First-principles data

the F-capped α-cristobalite SiO$_2$ (101) facet (4.9 F per nm²) further modified by swapping out single O atoms for 2 F each at a density of 0.6 swaps per nm² (1.63 nm² supercell) was studied in r2SCAN+rVV10 (remark: from a provisional projection), where its F-Si ICOHP (avg.), added F attached to 1 Si equals -9.12 eV and its mean ICOBI per F–Si bond, added F with 1 Si neighbors equals 0.67.
Within r2SCAN+rVV10, beta-Si$_3$N$_4$(0001) initially bearing 6.0 × 10¹⁴ F/cm² and 6.0 × 10¹⁴ NH/cm², with one N replaced by 3 F at each of 1.3 × 10¹⁴ sites/cm² (1.50 nm² supercell) (remark: a rebuilt layer, which a real surface needn't reach; from a provisional projection) is found to have a F-Si ICOHP (avg.), added F attached to 1 Si of -8.89 eV and a mean ICOBI per F–Si bond, added F with 1 Si neighbors of 0.66.